DFT results

crystal	space group	theory	result
MgVO2	Fd-3m, cubic	r2SCAN+U	single-axis rms displacement u_rms (Mg, 298 K) 0.064 angstrom; single-axis rms displacement u_rms (V, 298 K) 0.057 angstrom; single-axis rms displacement u_rms (O, 298 K) 0.065 angstrom
BaZnP2O7	P-1, triclinic	r2SCAN	single-axis rms displacement u_rms (Ba, 298 K) 0.095 angstrom; single-axis rms displacement u_rms (Zn, 298 K) 0.097 angstrom; single-axis rms displacement u_rms (P, 298 K) 0.082 angstrom; single-axis rms displacement u_rms (O, 298 K) 0.105 angstrom
BaSi2O5	Pnma, orthorhombic	r2SCAN	single-axis rms displacement u_rms (Ba, 298 K) 0.093 angstrom; single-axis rms displacement u_rms (Si, 298 K) 0.078 angstrom; single-axis rms displacement u_rms (O, 298 K) 0.106 angstrom
LiAlCl4	P21/c	r2SCAN	single-axis rms displacement u_rms (Li, 298 K) 0.221 angstrom; single-axis rms displacement u_rms (Al, 298 K) 0.160 angstrom; single-axis rms displacement u_rms (Cl, 298 K) 0.188 angstrom